Calculated properties

When the (110) surface of Ta8Au (I4/mmm) (6.8 Å film) is calculated with r2SCAN+SOC, the work function is 4.75 eV. We ran r2SCAN+D3(BJ) on an ultrathin sheet of monoclinic Mo<sub>3</sub>VSe<sub>7</sub>Te (Cm) (2-layer) (remark: doubtful) and found that its work function is 5.63 eV. When an ultrathin sheet of monoclinic TaW<sub>2</sub>S<sub>3</sub>Se<sub>3</sub> (Cm) (1-layer-thick film) is calculated with r2SCAN+D3(BJ) (remark: doubtful), the work function is 5.33 eV. When a (100) film of CaAuGa (about 8 Å thick (on the ordered crystal's own axes)) is calculated with r²SCAN, the work function is 2.89 eV. When a (100)-oriented surface of monoclinic nickel germanide (Ni<sub>5</sub>Ge) (C2/m) (3.7 Å slab) is calculated with HSE06 (remark: doubtful: the run may have ended in a false, metastable or unconverged electronic or spin state), the work function is 3.86 eV. When the (101) surface of Sr2Ag (I4/mcm) (10.5 Å film) is calculated with r²SCAN, the work function is 2.56 eV. We ran vdW-DF2 on a (10-10)-oriented surface of hexagonal La<sub>6</sub>RuSn<sub>2</sub> intermetallic (P-62m) (21.8 Å slab) and found that its work function is 2.95 eV. When a (101) film of SrNi4Sn2 (about 8 Å thick, with Cu for the outermost Ni) is calculated with PBEsol, the work function is 3.71 eV. When a (110)-oriented surface of cubic PdNiZnIn intermetallic (F-43m) (6.5 Å slab) is calculated with GAM, the work function is 4.41 eV. We ran r2SCAN+SOC on a (10-10)-oriented surface of hexagonal hafnium titanium silicide (HfTiSi) (P-62m) (6.0 Å slab) and found that its work function is 3.95 eV. When a (100)-oriented surface of orthorhombic SrMgPd intermetallic (Pnma) (11.3 Å slab) is calculated with optB88-vdW, the work function is 3.89 eV. When Pb substituting for Sb in a sheet of GeSbTe3 (1 in 8) is calculated with r²SCAN, the work function is 5.05 eV. We ran r²SCAN on a (0001) slab of Mg<sub>3</sub>YSc<sub>3</sub> intermetallic (about 13 Å thick, orientation given in the ordered crystal's axes, with zinc in place of the outermost magnesium) and found that its work function is 3.39 eV. We ran PBEsol on a (10-10)-oriented surface of hexagonal nickel zinc germanide (Ni<sub>6</sub>Zn<sub>2</sub>Ge) (P-62m) (17.6 Å slab) and found that its work function is 4.91 eV. We ran PBEsol on a neutral Se vacancy (next to 1 Ta and 2 W) in a sheet of TaWS2Se2 (36-atom cell) (remark: doubtful: the cell isn't fully relaxed) and found that its work function is 5.55 eV. We ran HSE06 on a (100) slab of calcium silver copper silicide (CaAgCuSi<sub>2</sub>) (~8 Å thick, outermost Ag replaced by Zn) (remark: doubtful: the k-mesh, or the interpolation on it, may be too coarse) and found that its work function is 3.93 eV. We ran LDA on an ultrathin sheet of monoclinic vanadium molybdenum telluride (V<sub>2</sub>MoTe<sub>6</sub>) (C2/m) (2-layer) (remark: doubtful) and found that its work function is 4.90 eV. We ran r²SCAN on the (001) surface of TaRh (P4/nmm) (11.9 Å film) and found that its work function is 3.68 eV. We ran LDA on a (11-20)-oriented surface of hexagonal SrPtZn intermetallic (P-6m2) (10.8 Å slab) and found that its work function is 3.44 eV. We ran PBEsol on the (101) surface of Ti5Se4 (I4/m) (12.9 Å film) and found that its work function is 3.49 eV. When a (11-20)-oriented surface of trigonal Ti<sub>2</sub>NbAl<sub>3</sub> intermetallic (P-3m1) (4.5 Å slab) is calculated with LDA, the work function is 3.98 eV. We ran PBEsol on a (100)-oriented surface of tetragonal cesium copper fluoride (CsCuF<sub>3</sub>) (I4/mcm) (6.5 Å slab) and found that its work function is 5.69 eV. We ran r2SCAN+SOC on the (100) surface of SrPdSi3 (I4mm) (10.7 Å film) and found that its work function is 3.71 eV. We ran optPBE-vdW on an ultrathin sheet of triclinic Be<sub>2</sub>H<sub>3</sub>BO<sub>5</sub> (P1) (3-layer) (remark: doubtful) and found that its work function is 2.81 eV.